excess hydrogen atom in a-WN, in one cell, at the highest saddle of the easiest endless path, with nearby atoms N 1.27, N 1.33, W 2.01, W 2.25, W 2.52 Å away; r2SCAN (remark: a learned potential made the glass); atoms-in-molecules (AIM) net charge on the H atom: 0.43 e; est. partial vol. of H: 2.0 Å3; maximum atomic displacement in the host (occurring for W): 0.21 Å
monoclinic zirconia (P2<sub>1</sub>/c, no. 14), vacancy-H pair (Va<sub>O</sub>–H<sub>i</sub>), charge -2, spin 1/2, on the O site with 4 Zr at a mean 2.21 Å, about C1 symmetry, nucleus: Zr with 1 H at 2.07 Å and 6 O at 2.07 to 2.31 Å, 3.27 Å from the atom with the most spin; PBEsol on HSE06 geometries (remark: hardly checked against measurements for such a metal; much of the isotropic part may be the PAW potential's error; the isotropic part is numerically unsure by about 3 MHz; the orbital term is left out, and may be large; the isotropic part lacks core polarization); isotropic component of the ⁹¹Zr hyperfine tensor: 1.81 MHz